Sc₂YN₃ (No. 12); PBEsol; density 4.988 g/cm^3; average distance from each atom to its closest neighbor 2.250 Å; unit-cell parameter a 14.23 Å; b 3.254 Å; length of lattice vector c 6.523 Å; lattice parameter β (conventional cell) 103.3 deg